Computed values

amorphous SiO2 on amorphous InGaZnO4, O vacancy (charge +2; 3.2 Å into the amorphous SiO2 from the interface; nearest its centre are O at 2.5 Å, Si at 2.8 Å and O at 3.0 Å) in a stack
functional: PBEsol on HSE06 geometries
remark: atoms' shifts narrowly missed their lab check; one small model of the interface; includes a wider rearrangement of the stack; atoms move off their sites
change in initial-state O 1s binding energy caused by the defect at one atom 2.5 Å from its centre: 1.77 eV
change in initial-state Si 2p binding energy caused by the defect at one atom 2.8 Å from its centre: 2.09 eV
change in initial-state O 1s binding energy caused by the defect at one atom 3.0 Å from its centre: 0.44 eV
defect-induced O 1s BE shift without final-state effects (one atom 3.1 Å from the defect center, 3rd highest signed value of the 3 site types there): 0.85 eV
change in O 1s binding energy on introducing the defect (initial-state model, single-atom value, 2nd highest among 3 kinds of site 3.1 Å from the defect centre): 1.33 eV
defect-induced O 1s XPS binding energy shift in the initial-state approximation for the one atom of the highest-valued of 3 types located 3.1 Å from the center of the defect: 1.85 eV